First-principles data

wurtzite-type ZnO with calcium substituted on 8.33% of the cation sites, (0001) film, +1% biaxial strain, one Zn44Ca4O48 SQS by LDA (remark: not checked against measurements) => static relative permittivity εr normal to c at constant strain 9.17, static dielectric constant along c at fixed strain 10.41
(Ca, V)-codoped w-AlN with Ca on 16.7% and V on 8.33% of cation sites, zero stress, one Al36Ca8V4N48 special quasirandom structure (SQS) by HSE06 => static relative permittivity εr normal to c at constant strain 10.07, static dielectric constant along c at fixed strain 11.64
(Mg, Ti)-codoped w-AlN with Mg on 16.7% and Ti on 16.7% of cation sites, (0001) film, -3% biaxial strain, one Al32Mg8Ti8N48 SQS by LDA (remark: not checked against measurements) => static relative permittivity εr normal to c at constant strain 9.47, static dielectric constant along c at fixed strain 11.15
Al0.67Sc0.33N (wurtzite), Si content 6.25% of cation sites, compensating cation vacancies 2.08% of cation sites, zero stress, one Al28Sc16Si3N48 special quasirandom structure (SQS) by PBEsol => static relative permittivity εr normal to c at constant strain 10.28, static dielectric constant along c at fixed strain 14.08
wurtzite-type GaN with antimony substituted on 4.17% of the cation sites, zero stress, one Ga46Sb2N48 special quasirandom structure (SQS) by PBEsol (remark: not checked against measurements) => static relative permittivity εr normal to c at constant strain 12.75, static dielectric constant along c at fixed strain 14.19
AlN (wurtzite), Zr content 18.8% of cation sites, compensating cation vacancies 6.25% of cation sites, zero stress, one Al36Zr9N48 special quasirandom structure (SQS) by r²SCAN+rVV10 => static relative permittivity εr normal to c at constant strain 9.62, static dielectric constant along c at fixed strain 15.90
wurtzite-type AlN with scandium substituted on 8.33% of the cation sites, (0001) film, -3% biaxial strain, one Al44Sc4N48 SQS by PBEsol (remark: not checked against measurements) => static relative permittivity εr normal to c at constant strain 8.36, static dielectric constant along c at fixed strain 9.84
wurtzite GaN with Gd on 8.33% of the cation sites, (0001) film at +1% biaxial strain, one quasi-random Ga44Gd4N48 cell by r2SCAN (remark: not checked against measurements) => static relative permittivity εr normal to c at constant strain 10.60, static dielectric constant along c at fixed strain 11.93
w-AlN with 6.25% O on the anion sublattice and 2.08% compensating vacancies on the cation sublattice, (0001) film under +1% biaxial epitaxial strain, Al47N45O3 cell by LDA (remark: not checked against measurements) => static relative permittivity εr normal to c at constant strain 8.00, static dielectric constant along c at fixed strain 9.94
wurtzite AlN with Be on 4.17% of the cation sites and Sn on 4.17% of the cation sites, stress-free, one quasi-random Al44Be2Sn2N48 cell by HSE06 => static relative permittivity εr normal to c at constant strain 8.07, static dielectric constant along c at fixed strain 9.48
(Ca, Zr)-codoped w-AlN with Ca on 8.33% and Zr on 8.33% of cation sites, (0001) film, +1% biaxial strain, one Al40Ca4Zr4N48 SQS by LDA (remark: not checked against measurements) => static relative permittivity εr normal to c at constant strain 9.52, static dielectric constant along c at fixed strain 12.23
wurtzite AlN with Zn on 16.7% of the cation sites and Hf on 16.7% of the cation sites, (0001) film at -3% biaxial strain, one quasi-random Al32Zn8Hf8N48 cell by r2SCAN (remark: not checked against measurements) => static relative permittivity εr normal to c at constant strain 9.26, static dielectric constant along c at fixed strain 11.50